Simulation summary

With HSE06, we obtain for a Ga atom occupying an Al lattice site neighboring an Y atom occupying an Al lattice site in aluminum nitride (AlN) (charge +1, spin 1/2, about C1 symmetry, nucleus: N with 4 Al at 1.85 to 1.91 Å, 2.79 Å from the atom with the most spin) a PAW-sphere p spin population of the atom of 0.050 electrons. Calculations on a Ru atom occupying a Ti lattice site in tetragonal strontium titanate in I4/mcm, #140 (charge +2, spin 1, about C1 symmetry, nucleus: O with 1 Ru at 1.86 Å, 1 Ti at 2.16 Å and 2 Sr at 2.70 to 2.74 Å, 1.86 Å from the atom with the most spin, mean of 2 alike) with HSE06 (remark: some of the distortion may be the host's own) yield a PAW-sphere p spin population of the atom of 0.071 electrons. Calculations on Al on B's site next to O on N's site in h-BN in P63/mmc (at the measured lattice, charge 0, spin 1/2, about Cs symmetry, nucleus: O with 2 B at 1.43 Å and 1 Al at 1.88 Å, part of the defect, 3.26 Å from the atom with the most spin) with HSE06 yield a PAW-sphere p spin population of the atom of 0.029 electrons. Calculations on a Na atom occupying a Mg lattice site neighboring a vacant Mg site in magnesium oxide (MgO) (charge +1, spin 2, about C2v symmetry, nucleus: O with 4 Mg at 2.02 to 2.21 Å and 1 Na at 2.25 Å, with the most spin, mean of 2 alike) with HSE06 yield a PAW-sphere p spin population of the atom of 0.647 electrons. With HSE06, we obtain for an Al atom occupying a Si lattice site neighboring antisite O on the N sublattice in sinoite (disilicon dinitride oxide) (charge -1, spin 1/2, about C1 symmetry, nucleus: O with 2 Si at 1.62 to 1.63 Å, 3.54 Å from the atom with the most spin) (remark: this charge is never the stable one) a PAW-sphere p spin population of the atom of 0.005 electrons. Calculations on a Sc atom occupying a Hf lattice site neighboring an Y atom occupying a Zr lattice site in ordered Hf<sub>0.5</sub>Zr<sub>0.5</sub>O<sub>2</sub> in Pc, #7 (polar orthorhombic phase, Hf and Zr in alternate (001) planes, charge -1, spin 1/2, about C1 symmetry, nucleus: O with 1 Sc at 2.12 Å, 1 Hf at 2.17 Å and 1 Y at 2.37 Å, with the most spin) with HSE06 (remark: this charge is never the stable one) yield a PAW-sphere p spin population of the atom of 0.630 electrons. With HSE06, we obtain for a Ge atom occupying an Y lattice site neighboring a vacant O site in cubic yttrium oxide (charge 0, spin 1/2, on the Y site with 6 O at a mean 2.28 Å, about C1 symmetry, nucleus: O with 1 Ge at 1.92 Å and 3 Y at 2.32 to 2.43 Å, 1.92 Å from the atom with the most spin) (remark: this charge is never the stable one) a PAW-sphere p spin population of the atom of 0.028 electrons. With HSE06, we obtain for Pt on Zr's site in monoclinic ZrO2 in P21/c (charge -1, spin 1/2, about C1 symmetry, nucleus: O with 1 Pt at 1.99 Å and 2 Zr at 2.06 to 2.09 Å, 1.99 Å from the atom with the most spin) (remark: this charge is never the stable one) a PAW-sphere p spin population of the atom of 0.006 electrons. Calculations on a Zr atom occupying a Si lattice site neighboring a Zr atom occupying a Si lattice site in α-quartz silica in P3<sub>2</sub>21, #154 (charge +1, spin 1/2, about C1 symmetry, nucleus: O with 1 Si at 1.62 Å and 1 Zr at 1.90 Å, 2.51 Å from the atom with the most spin) with HSE06 yield a PAW-sphere p spin population of the atom of 0.038 electrons. With HSE06, we obtain for an As atom occupying a N lattice site neighboring a Li atom occupying a Ga lattice site in gallium nitride (GaN) (charge +1, spin 1/2, about C1 symmetry, nucleus: N with 3 Ga at 1.89 to 1.91 Å and 1 Li at 1.93 Å, 2.84 Å from the atom with the most spin) (remark: a lower, rearranged state exists) a PAW-sphere p spin population of the atom of 0.067 electrons. Calculations on Ga on Al's site next to interstitial Cu in α-Al2O3 in R-3c (charge +3, spin 1, about C1 symmetry, nucleus: O with 4 Al at 1.91 to 2.13 Å and 1 Cu at 1.92 Å, 1.92 Å from the atom with the most spin) with HSE06 yield a PAW-sphere p spin population of the atom of 0.137 electrons. With HSE06, we obtain for an O interstitial neighboring an O interstitial in ferroelectric orthorhombic hafnium oxide (charge -1, spin 1/2, about C1 symmetry, nucleus: O with 3 Hf at 2.03 to 2.29 Å, 4.03 Å from the atom with the most spin) (remark: this charge is never the stable one; the electron may be partly the host's own) a PAW-sphere p spin population of the atom of 0.021 electrons. With HSE06, we obtain for an Os atom occupying a Ga lattice site in IGZO (InGaZnO<sub>4</sub>) in P2/m, #10 (Ga and Zn ordered in rows, charge 0, spin 3/2, about Cs symmetry, nucleus: O with 2 Zn at 1.96 Å, 1 Ga at 2.00 Å and 1 Os at 2.22 Å, 2.22 Å from the atom with the most spin) a PAW-sphere p spin population of the atom of 0.116 electrons. Calculations on a Hf atom occupying a Ga lattice site neighboring an O interstitial in β-gallium oxide in C2/m, #12 (charge 0, spin 1/2, on the Ga site with 6 O at a mean 2.00 Å, about C1 symmetry, nucleus: O with 3 Ga at 1.84 to 1.94 Å, 2.2 Å from the atom with the most spin) with HSE06 (remark: this charge is never the stable one) yield a PAW-sphere p spin population of the atom of 0.111 electrons. With HSE06, we obtain for an Y atom occupying a Ge lattice site in alpha-quartz germanium dioxide (charge +1, spin 1, about C1 symmetry, nucleus: O with 1 Ge at 1.78 Å, with the most spin) (remark: a lower, rearranged state exists; the ground state is unsure) a PAW-sphere p spin population of the atom of 0.757 electrons. Calculations on a vanadium atom occupying a La lattice site in A-lanthanum oxide (charge +1, spin 1/2, about Cs symmetry, nucleus: O with 1 V at 1.77 Å and 3 La at 2.61 to 2.72 Å, 1.77 Å from the atom with the most spin, mean of 2 alike) with HSE06 yield a PAW-sphere p spin population of the atom of -0.023 electrons.